At the r2SCAN+rVV10 level, a-Si0.7P0.3Ox (remark: a learned potential made the glass) shows a gravimetric density of 2.387 g/cm^3, a Young's modulus (Y) of 65.6 GPa, a mean cation coordination number of 4.05, an average bond length of 1.601 Å and a formation energy per atom of -2.72 eV per atom.
At the a learned potential level, a-Se0.54As0.4Ge0.06 shows a specific mass of 4.223 g/cm^3, an atom density of 33.04 atoms/nm³ and a ⟨r⟩ of 2.53.
According to r2SCAN+rVV10, a-In0.88Mg0.12Ox (remark: a learned potential made the glass) has a gravimetric density of 6.601 g/cm^3, a Young's modulus (Y) of 116 GPa, a mean cation coordination number of 5.54, an average bond length of 2.151 Å and a formation energy per atom of -1.89 eV per atom.
At the r2SCAN+rVV10 level, a-Zn0.56Ga0.26Sn0.18Ox (remark: a learned potential made the glass) shows a gravimetric density of 5.859 g/cm^3, a Young's modulus (Y) of 109 GPa, a mean cation coordination number of 4.75, an average bond length of 1.993 Å and a formation energy per atom of -1.74 eV per atom.
According to DFT (r2SCAN), Co0.55B0.22Hf0.18Sc0.05 metallic glass (remark: a learned potential made the glass) has a gravimetric density of 9.709 g/cm^3, a ⟨CN⟩ of 11.8, an average bond length of 2.549 Å and a formation energy per atom of -0.210 eV per atom.
According to r2SCAN+rVV10, a-Al0.54Ti0.35Nb0.11Ox (remark: a learned potential made the glass) has a gravimetric density of 3.677 g/cm^3, a Young's modulus (Y) of 137 GPa, a mean cation coordination number of 5.13, an average bond length of 1.885 Å and a formation energy per atom of -3.18 eV per atom.
According to DFT (r2SCAN), amorphous Co86Nb14 (remark: a learned potential made the glass) has a gravimetric density of 8.915 g/cm^3, a ⟨CN⟩ of 12.5, an average bond length of 2.571 Å and a formation energy per atom of 0.0854 eV per atom.
According to r2SCAN+rVV10, amorphous silicon lanthanum boron oxynitride (Si0.71La0.18B0.11O1.193N0.441) (remark: a learned potential made the glass) has a gravimetric density of 3.342 g/cm^3, a Young's modulus (Y) of 91.8 GPa, a mean cation coordination number of 4.33, an average bond length of 1.882 Å and a formation energy per atom of -2.51 eV per atom.
At the r2SCAN+rVV10 level, a-HfSiOx (Hf:Si = 75:25) (remark: a learned potential made the glass) shows a gravimetric density of 7.561 g/cm^3, a Young's modulus (Y) of 131 GPa, a mean cation coordination number of 5.71, an average bond length of 2.017 Å and a formation energy per atom of -3.52 eV per atom.
According to r2SCAN+rVV10, a-Sb0.45Te0.26Ge0.21Se0.08 (remark: a learned potential made the glass) has a gravimetric density of 5.756 g/cm^3, a Young's modulus (Y) of 27.2 GPa, a ⟨CN⟩ of 2.96, an average bond length of 2.763 Å and a formation energy per atom of 0.0557 eV per atom.
At the a learned potential level, amorphous Si77Y14Al9 oxynitride with 36% N shows a specific mass of 3.037 g/cm^3, an atom density of 77.99 atoms/nm³ and a mean cation coordination number of 4.338.
According to r2SCAN+rVV10, amorphous Ta51Si35Hf14 oxide (remark: a learned potential made the glass) has a gravimetric density of 5.736 g/cm^3, a Young's modulus (Y) of 79.9 GPa, a mean cation coordination number of 5.01, an average bond length of 1.868 Å and a formation energy per atom of -3.07 eV per atom.
At the a learned potential level, a-Si0.57La0.36Ti0.07Ox shows a specific mass of 3.912 g/cm^3, an atom density of 67.47 atoms/nm³ and a mean cation coordination number of 5.212.
According to r2SCAN+rVV10, amorphous hafnium strontium oxynitride (Hf0.88Sr0.12O0.92N0.64) (remark: a learned potential made the glass) has a gravimetric density of 9.253 g/cm^3, a Young's modulus (Y) of 150 GPa, a mean cation coordination number of 6.03, an average bond length of 2.199 Å and a formation energy per atom of -2.85 eV per atom.
According to r2SCAN+rVV10, amorphous Hf59Si41 oxide (remark: a learned potential made the glass) has a gravimetric density of 6.307 g/cm^3, a Young's modulus (Y) of 104 GPa, a mean cation coordination number of 5.30, an average bond length of 1.953 Å and a formation energy per atom of -3.36 eV per atom.
At the r2SCAN+rVV10 level, a-Se0.63Ge0.26In0.11 (remark: a learned potential made the glass) shows a gravimetric density of 4.637 g/cm^3, a Young's modulus (Y) of 23.0 GPa, a ⟨CN⟩ of 2.93, an average bond length of 2.482 Å and a formation energy per atom of -0.297 eV per atom.
At the a learned potential level, a-As0.4S0.384Se0.216 shows a specific mass of 3.460 g/cm^3, an atom density of 35.11 atoms/nm³ and a ⟨r⟩ of 2.404.
According to r2SCAN+rVV10, amorphous Si48Al34Ca18 oxide (remark: a learned potential made the glass) has a gravimetric density of 2.660 g/cm^3, a Young's modulus (Y) of 77.4 GPa, a mean cation coordination number of 4.45, an average bond length of 1.879 Å and a formation energy per atom of -3.13 eV per atom.
According to r2SCAN+rVV10, a-Se0.57Ge0.38Sn0.05 (remark: a learned potential made the glass) has a gravimetric density of 4.687 g/cm^3, a Young's modulus (Y) of 23.2 GPa, a ⟨CN⟩ of 2.81, an average bond length of 2.473 Å and a formation energy per atom of -0.189 eV per atom.
At the r2SCAN+rVV10 level, amorphous silicon calcium magnesium oxynitride (Si0.72Ca0.17Mg0.11O0.545N0.784) (remark: a learned potential made the glass) shows a gravimetric density of 2.885 g/cm^3, a Young's modulus (Y) of 141 GPa, a mean cation coordination number of 4.40, an average bond length of 1.928 Å and a formation energy per atom of -1.90 eV per atom.
At the r2SCAN+rVV10 level, a-Se0.85Ge0.1Te0.05 (remark: a learned potential made the glass) shows a gravimetric density of 4.279 g/cm^3, a Young's modulus (Y) of 11.8 GPa, a ⟨CN⟩ of 2.21, an average bond length of 2.390 Å and a formation energy per atom of 0.00396 eV per atom.
According to r2SCAN+rVV10, a-Te0.35S0.31Ge0.18Ga0.16 (remark: a learned potential made the glass) has a gravimetric density of 4.545 g/cm^3, a Young's modulus (Y) of 27.3 GPa, a ⟨CN⟩ of 2.83, an average bond length of 2.469 Å and a formation energy per atom of -0.258 eV per atom.
According to r2SCAN+rVV10, amorphous silicon boron calcium oxynitride (Si0.7B0.23Ca0.07O1.343N0.315) (remark: a learned potential made the glass) has a gravimetric density of 2.373 g/cm^3, a Young's modulus (Y) of 77.2 GPa, a mean cation coordination number of 3.87, an average bond length of 1.682 Å and a formation energy per atom of -2.50 eV per atom.
According to r2SCAN+rVV10, amorphous B67Al33 oxynitride with 23% N (remark: a learned potential made the glass) has a gravimetric density of 2.353 g/cm^3, a Young's modulus (Y) of 95.8 GPa, a mean cation coordination number of 3.51, an average bond length of 1.580 Å and a formation energy per atom of -2.31 eV per atom.